Crystal	Space group	Theory	Result
intermetallic YScNi2	P4/mmm	r²SCAN	electrons per atom (filled shells, Y 4d) 2.3; band centre from the Fermi level (filled shells, Y 4d) -2.23 eV; electrons per atom (filled shells, Sc 3d) 1.9; band centre from the Fermi level (filled shells, Sc 3d) -2.14 eV; electrons per atom (filled shells, Ni 3d) 8.9; band centre from the Fermi level (filled shells, Ni 3d) -1.94 eV
intermetallic Zr2Zn	Cmcm	r²SCAN	bulk modulus 100 GPa